Calculated properties

## cubic HfN (hafnium nitride) in Fm-3m, No. 225, unsupported Ø 0.6 nm nanowire with [110] axial orientation, made, wire stoichiometry Hf4N4, 8 atoms in the 1D unit cell
r²SCAN results
remark: this method missed its lab check on elements' work functions; magnetic here, unlike the bulk, perhaps spuriously
workfunction ϕ: 3.37 eV

## second intermediate in the aqueous cleavage of the Ge-N bond of GeF3-NHGe(OH)3 (a cluster model of the oxidised surface of a nitride of Ge) by acid hydrolysis with H3O⁺, 3 further explicit waters, etchant at 1 mol/L, associative path; at this point: adduct
B3LYP-D4/C-PCM results
germanium–nitrogen separation along the bond to the leaving group: 1.944 Å
Ge–O bond distance (new bond): 1.827 Å
angle of the new bond relative to the bond to the leaving group: 120 degrees

## amorphous In-Ga-Zn oxide (In:Ga:Zn = 10:1:1), O atom (bonded to 2 In, 1 Ga and 1 Zn; 3.07 Å from the defect) at an O vacancy holding one H (charge +1; as H on metal; the missing O was bonded to 2 Ga and 1 Zn; nearest metals Ga at 1.8 Å, Zn at 1.9 Å, Ga at 2.8 Å, Ga at 3.2 Å and In at 3.5 Å)
r²SCAN results
remark: not checked against measurements; a learned potential made the glass; without the cell's charged background, about 0.2 eV higher per unit of positive charge; with the core hole its sign may differ
O 1s XPS binding energy shift (initial-state approximation) referenced to the mean of all O sites in the defect-free film: -0.16 eV
O 1s binding energy shift in the initial-state approximation, relative to the same atom without the defect: -0.10 eV

## Nb in place of one Si atom 4.5 Å below the Si-terminated IrSi(011) surface, axes b < a < c
r²SCAN+rVV10 on rescaled rev-vdW-DF2 geometries results
remark: the same calculation in rev-vdW-DF2 missed its lab check on pure metals; a whole plane shifted sideways, so it may depend on the slab's size
substitutional formation energy E_form (Nb supplied by solid niobium, Si removed to solid silicon): 1.16 eV